Computed values

Calculations on a Pt₅Ga₃/Si(001) Schottky contact with r²SCAN with HSE06 band edges (remark: this method failed its lab check) yield an electron barrier of 0.61 eV and a hole barrier of 0.51 eV.
Calculations on In(101) on MgF2(110) (rutile structure) with r²SCAN+rVV10 with HSE06 band edges yield an electron barrier of 2.47 eV.
Calculations on Ti(0001) on top of rock salt-structured NaCl(001) with r²SCAN+rVV10 with HSE06 band edges yield an electron barrier of 1.54 eV.
With r²SCAN with hybrid band edges, we obtain for amorphous Al0.7Ta0.3O1.31N0.33 on GaN (remark: a learned potential made the glass; this method failed a lab check: barrier for electrons) an electron barrier of 1.837 eV.
Calculations on a Hf₅Si₃/Si(111) Schottky contact, with interfacial Mo with r²SCAN with HSE06 band edges (remark: this method failed its lab check) yield an electron barrier of 0.36 eV and a hole barrier of 0.76 eV.
With r²SCAN+rVV10 with HSE06 band edges, we obtain for Ni(001) on top of matlockite-structured BiOCl(001) an electron barrier of -0.08 eV.
Calculations on the Nb₀.₇Ta₀.₃O₂.₁₄N₀.₂₄–4H-SiC interface with r²SCAN with hybrid band edges (remark: a learned potential made the glass; this method failed a lab check: barrier for electrons) yield an electron barrier of -0.245 eV.
With r²SCAN+rVV10 with HSE06 band edges, we obtain for ZnAl₂S₄(110) (Fd3̄m) contacted by Rh(111) (Fm3̄m) (remark: this method failed a lab check: a barrier's change between two metals on one substrate) an electron barrier of 1.45 eV and a hole barrier of 1.96 eV.
With r²SCAN with HSE06 band edges, we obtain for a Co₂Si/ZnSe(001) Schottky contact (remark: this method failed a lab check: a barrier's change between two contacts on one III–V crystal; this method failed a lab check: a barrier's change between two nitrides or other such compounds on Si or Ge) an electron barrier of 1.43 eV and a hole barrier of 0.86 eV.
Calculations on a Pd₃P/SiGe(001) Schottky contact with r²SCAN with HSE06 band edges (remark: this method failed its lab check) yield an electron barrier of 0.70 eV and a hole barrier of 0.33 eV.
Calculations on a Hf₂Ga/4H-SiC(0001) Schottky contact with r²SCAN with HSE06 band edges (remark: this method failed its lab check) yield an electron barrier of 0.96 eV and a hole barrier of 2.17 eV.
Calculations on a Ba/InAs(001) Schottky contact with r²SCAN with HSE06 band edges (remark: this method failed a lab check: a barrier's change between two contacts on one III–V crystal; this method failed a lab check: a barrier's change between two nitrides or other such compounds on Si or Ge) yield an electron barrier of -0.68 eV and a hole barrier of 0.93 eV.
With r²SCAN+rVV10 with HSE06 band edges, we obtain for In₂O₃(110) (Ia3̄) contacted by PdGa(110) (P2₁3) (remark: this method failed a lab check: a barrier's change between two metals on one substrate) an electron barrier of -0.34 eV and a hole barrier of 2.94 eV.
With r²SCAN with HSE06 band edges, we obtain for an IrGa/Ge(111) Schottky contact (remark: this method failed its lab check) an electron barrier of 0.75 eV and a hole barrier of -0.09 eV.
Calculations on Pnma Nb2C(100) on I-42d CuPN2(110) with r²SCAN+rVV10 with HSE06 band edges (remark: this method failed a lab check: a barrier's change between two metals on one substrate) yield an electron barrier of 2.15 eV and a hole barrier of 1.14 eV.
Calculations on an Y₂Au/In₂AsP(110) Schottky contact with r²SCAN with HSE06 band edges (remark: this method failed its lab check) yield an electron barrier of -0.12 eV and a hole barrier of 0.87 eV.